Computed values

Mg5ZnO6 in Cmmm, at 5 GPa / rigid-ion Morse (force field) / V/N 9.2 A^3/atom